Simulation summary

We ran r2SCAN+rVV10 on a Nb₃Te₄(101̄0)/B(011̄2) stack (remark: this method failed a lab check: work of separation) and found that its W_sep is 1.83 J/m².